DFT results

Formula; Symmetry; Theory; RI at 589 nm (vibration direction 43° from a); Index of refraction for b-polarized light (589 nm); n(589 nm) at 45° from c
monoclinic Tl₃CuCd₂F₉; #12; r2SCAN shifted to the HSE06 gap; 1.70; 1.72; 1.72